amorphous InGaZnO4 cooled from the melt at 270 K/ps, O atom (bonded to 1 In, 2 Ga and 1 Zn at 1.91 to 2.25 Å), defect-free quenched configuration #5 by LAK on r2SCAN geometries (remark: such values missed their lab check; a learned potential made the glass; the sign means little, as η is near 1) => ¹⁷O NMR quadrupolar coupling parameter C_Q -2.16 MHz